Q: What does HSEsol give for CoAuIn(11-20) surface (P3m1) (film thickness 4.4 Å)?
A: The calculated band gap is 0.00 eV.

Q: What does hybrid DFT (HSE06) give for the (11-20) surface of Ti4AlGeN2 (P-6m2) (6.0 Å film)?
A: The calculated band gap is 0.00 eV.

Q: What does DFT (r2SCAN) give for the (010) surface of AgTeSe4 (P2/c) (7.9 Å film)?
A: The calculated band gap is 0.00 eV.

Q: What does r²SCAN+rVV10 give for MgTi(101) surface (P4/nmm) (film thickness 10.9 Å)?
A: The calculated band gap is 0.00 eV.

Task: estimate the DD-RSH-CAM result for beta-cristobalite silica (I-42d).
Answer: calculated band gap 11.05 eV
In the lab, SiO2 (α-quartz, P3121) shows a band gap of 8.9 eV.

Q: What does HISS give for Nb5Pd4Au(110) surface (P4/mmm) (film thickness 3.9 Å)?
A: The calculated band gap is 0.00 eV.

Q: What does HLE17 give for a (100) film of BaCuSF (about 8 Å thick, with H for the outermost F)?
A: The calculated band gap is 2.59 eV.

Task: estimate the vdW-DF-cx result for Hf2TaMoSi2(010) surface (Pmc2_1) (film thickness 16.5 Å).
Answer: calculated band gap 0.00 eV